DFT results

RuCuNiPt (Pmmm) was studied in HSEsol (remark: doubtful: the cell and its end members may not have kept one structure), where its energy of mixing from PtNiCu2 and PtNiRu2 in the P4/mmm structure equals 182.7 meV/atom.